DFT results

| Compound | Space group | Theory | Result |
|---|---|---|---|
| Ag3Sn5P6 | I-43m | r²SCAN | Sn–P nearest-neighbor distance 2.53 angstrom; Ag–P nearest-neighbor distance 2.61 angstrom |
| potassium calcium indium chloride (KCaInCl6) | P-31c, trigonal | r2SCAN+rVV10 | In–Cl nearest-neighbor distance 2.53 angstrom; Ca–Cl nearest-neighbor distance 2.73 angstrom; K–Cl nearest-neighbor distance 3.09 angstrom |
| intermetallic ErPt | Pnma, orthorhombic | r²SCAN | Er–Pt nearest-neighbor distance 2.83 angstrom |
| barium palladium arsenide (Ba2Pd8As) | Amm2, orthorhombic | r²SCAN | Pd–As nearest-neighbor distance 2.41 angstrom; closest Pd–Pd contact distance 2.69 angstrom; Ba–Pd nearest-neighbor distance 3.14 angstrom |
| CuSO4 | Pban, orthorhombic | r2SCAN+rVV10 | S–O nearest-neighbor distance 1.48 angstrom; Cu–O nearest-neighbor distance 1.95 angstrom |
| strontium manganese phosphide (SrMn4P2) | Cmmm, orthorhombic | r²SCAN | Mn–P nearest-neighbor distance 2.38 angstrom; Sr–P nearest-neighbor distance 3.23 angstrom |
| intermetallic Pd9CuAu2 | P4/mmm, tetragonal | r²SCAN | Pd–Cu nearest-neighbor distance 2.69 angstrom; closest Pd–Pd contact distance 2.69 angstrom; Pd–Au nearest-neighbor distance 2.78 angstrom |
| lanthanum yttrium selenide (LaYSe2) | R3m, rhombohedral | r2SCAN+rVV10 | Y–Se nearest-neighbor distance 2.82 angstrom; La–Se nearest-neighbor distance 3.01 angstrom |
| CaZn6 | Pnma | r²SCAN | closest Zn–Zn contact distance 2.48 angstrom; Ca–Zn nearest-neighbor distance 3.00 angstrom |
| PaPo2 | Immm, orthorhombic | r2SCAN+rVV10 | Pa–Po nearest-neighbor distance 3.20 angstrom; closest Po–Po contact distance 3.22 angstrom |
| Gd | R-3m | r²SCAN | closest Gd–Gd contact distance 3.61 angstrom |
| ytterbium rhenium oxide (YbRe3O12) | P63/m, hexagonal | r²SCAN | Re–O nearest-neighbor distance 1.70 angstrom; Yb–O nearest-neighbor distance 2.31 angstrom |
| intermetallic Ir4Zn | I4/m, tetragonal | r²SCAN | Ir–Zn nearest-neighbor distance 2.67 angstrom |
| Nb2PtAu | P4/mmm | r²SCAN | closest Nb–Nb contact distance 2.83 angstrom; Pt–Au nearest-neighbor distance 2.83 angstrom |
| LiCmO2 | P21/c | r²SCAN | Li–O nearest-neighbor distance 1.89 angstrom; closest curium–oxygen separation 2.34 angstrom |
| Mg3Al7Si4O22 | Amm2, orthorhombic | r²SCAN | Si–O nearest-neighbor distance 1.58 angstrom; Al–O nearest-neighbor distance 1.67 angstrom; Mg–O nearest-neighbor distance 1.98 angstrom |
| scandium molybdenum carbide (Sc2MoC2) | C2/c, monoclinic | r²SCAN | Mo–C nearest-neighbor distance 2.02 angstrom; Sc–C nearest-neighbor distance 2.29 angstrom |
| intermetallic Fe3Rh | P4/mmm, tetragonal | r²SCAN | closest Fe–Fe contact distance 2.54 angstrom; Fe–Rh nearest-neighbor distance 2.54 angstrom |
| intermetallic LaIrAl | Pnma, orthorhombic | r²SCAN | Ir–Al nearest-neighbor distance 2.52 angstrom; La–Ir nearest-neighbor distance 2.95 angstrom |
| Mo3NiRh4 | I4/mmm | r²SCAN | Mo–Rh nearest-neighbor distance 2.65 angstrom; Ni–Rh nearest-neighbor distance 2.65 angstrom |
| intermetallic MgCoGa2 | P21/c, monoclinic | r²SCAN | Co–Ga nearest-neighbor distance 2.37 angstrom; Mg–Co nearest-neighbor distance 2.68 angstrom |
| Cs3MoF7 | P4/mbm | r2SCAN+U | Mo–F nearest-neighbor distance 1.94 angstrom; Cs–F nearest-neighbor distance 2.95 angstrom |
| intermetallic Pt3Zn10 | Cm, monoclinic | r²SCAN | Pt–Zn nearest-neighbor distance 2.53 angstrom; closest Zn–Zn contact distance 2.54 angstrom |
| tantalum niobium carbide (TaNbC) | Pnma, orthorhombic | r²SCAN | Ta–C nearest-neighbor distance 2.17 angstrom; Nb–C nearest-neighbor distance 2.18 angstrom |